When SiH(NMe2)3 adsorbed on amorphous SiO2 with 4.1 Si-CH3 per nm² (coverage 0.69 per nm², intact) is calculated with HSE06-D3//r2SCAN+rVV10 (remark: not checked against measurements; one small patch, and a learned potential made the glass), the ΔE$_{ads}$ (negative means binding) is -0.77 eV.